First-principles data

Calculations on Na3GaNp3S8 (R-3m, No. 166) with r²SCAN yield a 4s orbital population per Ga atom (occupied states) of 1.0, a normalized first moment of the occupied Ga 4s projected density of states about E_F of -7.27 eV, a 4p orbital population per Ga atom (occupied states) of 1.6, a 6d orbital population per Np atom (occupied states) of 2.0, a 5f orbital population per Np atom (occupied states) of 4.1 and a normalized first moment of the occupied Np 5f projected density of states about E_F of -0.90 eV.

Calculations on Co5RhS8 (F-43m, No. 216) with r²SCAN yield a 3d orbital population per Co atom (occupied states) of 7.6, an occupied Co 3d band center relative to the valence band maximum of -2.14 eV, a 4d orbital population per Rh atom (occupied states) of 8.0, an occupied Rh 4d band center relative to the valence band maximum of -2.87 eV, a 3p orbital population per S atom (occupied states) of 4.5 and an occupied S 3p band center relative to the valence band maximum of -4.41 eV.

With r2SCAN+rVV10, we obtain for RbLiUTe3 (Cmcm) a 4p orbital population per Rb atom (occupied states) of 6.0, an occupied Rb 4p band center relative to the valence band maximum of -11.13 eV, a 6d orbital population per U atom (occupied states) of 2.5, a 5f orbital population per U atom (occupied states) of 2.9, an occupied U 5f band center relative to the valence band maximum of -0.61 eV and a 5s orbital population per Te atom (occupied states) of 1.7.

Calculations on YPtZnGe2 (I-4m2, No. 119) with r²SCAN yield a 4d orbital population per Y atom (occupied states) of 2.2, a normalized first moment of the occupied Y 4d projected density of states about E_F of -2.90 eV, a 5d orbital population per Pt atom (occupied states) of 9.1, a normalized first moment of the occupied Pt 5d projected density of states about E_F of -4.06 eV, a 3d orbital population per Zn atom (occupied states) of 9.9 and a normalized first moment of the occupied Zn 3d projected density of states about E_F of -8.16 eV.

Calculations on TiV5C6 (C2/m) with r²SCAN yield a 3d orbital population per Ti atom (occupied states) of 2.8, a 3d orbital population per V atom (occupied states) of 3.7, a normalized first moment of the occupied V 3d projected density of states about E_F of -3.76 eV, a 2p orbital population per C atom (occupied states) of 3.3 and a normalized first moment of the occupied C 2p projected density of states about E_F of -4.41 eV.

With r²SCAN, we obtain for La6Cu5Ga (Cmmm, No. 65) a 5d orbital population per La atom (occupied states) of 2.3, a normalized first moment of the occupied La 5d projected density of states about E_F of -1.91 eV, a 4f orbital population per La atom (occupied states) of 0.2, a normalized first moment of the occupied La 4f projected density of states about E_F of -1.38 eV, a 3d orbital population per Cu atom (occupied states) of 9.7 and a normalized first moment of the occupied Cu 3d projected density of states about E_F of -3.03 eV.

With r²SCAN, we obtain for La6CoGa3 (P21/c) a 5d orbital population per La atom (occupied states) of 2.2, a normalized first moment of the occupied La 5d projected density of states about E_F of -1.47 eV, a 4f orbital population per La atom (occupied states) of 0.2, a normalized first moment of the occupied La 4f projected density of states about E_F of -0.92 eV, a 3d orbital population per Co atom (occupied states) of 7.9 and a normalized first moment of the occupied Co 3d projected density of states about E_F of -1.44 eV.

Calculations on AgCuGaF6 (C2/c, No. 15) with r2SCAN+U yield a 4p orbital population per Ga atom (occupied states) of 0.5, an occupied Ga 4p band center relative to the valence band maximum of -5.73 eV, a 2p orbital population per F atom (occupied states) of 5.6 and an occupied F 2p band center relative to the valence band maximum of -4.49 eV.

With r2SCAN+rVV10, we obtain for CsPrZnTe3 (Cmcm, No. 63) a 5p orbital population per Cs atom (occupied states) of 6.0, an occupied Cs 5p band center relative to the valence band maximum of -8.39 eV, a 5d orbital population per Pr atom (occupied states) of 2.0, a 3d orbital population per Zn atom (occupied states) of 10, an occupied Zn 3d band center relative to the valence band maximum of -6.83 eV and a 5s orbital population per Te atom (occupied states) of 1.8.

With r2SCAN+rVV10, we obtain for Na4P2Se6 (Cmce, No. 64) a 3p orbital population per P atom (occupied states) of 3.1, a 4p orbital population per Se atom (occupied states) of 4.7 and an occupied Se 4p band center relative to the valence band maximum of -1.72 eV.

Calculations on Ba8Pd3As (R-3m) with r2SCAN+rVV10 yield a 4p orbital population per As atom (occupied states) of 5.0 and a normalized first moment of the occupied As 4p projected density of states about E_F of -1.98 eV.

Calculations on Sc4Ir7Ge6 (Im-3m) with r²SCAN yield a 4p orbital population per Ge atom (occupied states) of 3.0 and a normalized first moment of the occupied Ge 4p projected density of states about E_F of -4.02 eV.

With r²SCAN, we obtain for Sc4Pt3In (P4/mmm, No. 123) a 3d orbital population per Sc atom (occupied states) of 1.8, a normalized first moment of the occupied Sc 3d projected density of states about E_F of -2.67 eV, a 5d orbital population per Pt atom (occupied states) of 9.0, a normalized first moment of the occupied Pt 5d projected density of states about E_F of -3.71 eV, a 5s orbital population per In atom (occupied states) of 1.3 and a normalized first moment of the occupied In 5s projected density of states about E_F of -6.27 eV.

With r2SCAN+U, we obtain for CuMgGe2O6 (C2/c, No. 15) a 3d orbital population per Cu atom (occupied states) of 9.2, an occupied Cu 3d band center relative to the valence band maximum of -3.21 eV, a 4s orbital population per Ge atom (occupied states) of 0.5, an occupied Ge 4s band center relative to the valence band maximum of -7.63 eV, a 4p orbital population per Ge atom (occupied states) of 1.0 and an occupied Ge 4p band center relative to the valence band maximum of -4.52 eV.

With r²SCAN, we obtain for Ba3Al2Ge4 (C2/m, No. 12) a 4p orbital population per Ge atom (occupied states) of 3.5 and a normalized first moment of the occupied Ge 4p projected density of states about E_F of -1.89 eV.

Calculations on VPt5Ge (P4/mmm, No. 123) with r²SCAN yield a 4p orbital population per Ge atom (occupied states) of 2.9 and a normalized first moment of the occupied Ge 4p projected density of states about E_F of -5.00 eV.